First-principles data

When one triplet O2 molecule in vitreous MgSiO3 (at one cell's bottleneck, in a ring of 1 Mg, 4 Si and 5 O atoms, centred 1.8 Å from the nearest atom of the undisturbed glass, closest contact O to Mg 2.14 Å) is calculated with r²SCAN+rVV10 (remark: not checked against measurements; a learned potential made the glass; the search can miss sites where the gas takes an electron or reacts; a lower path may be missing), the barrier to permeation (highest point of the easiest path through the glass, relative to the free gas) is 2.77 eV, the barrier to diffusion (highest point of the easiest path through the glass, relative to the lowest site) is 2.87 eV and the zero-point correction to the barrier to permeation is 0.07 eV.
We ran r²SCAN-D4/SMD//B3LYP-D4 on the aqueous cleavage of the Si-O bond of Si(OH)F2-OSi(OH)3 (a cluster model of SiO2) by HO2⁻ (keeping its O-O bond) (3 further explicit waters, etchant at 1 mol/L, an alternative to the lowest path found, associative path) (remark: this method missed its lab check) and found that its Gibbs energy barrier at 25 °C (largest rise from the reactants or any minimum reached first) is 78.3 kJ/mol.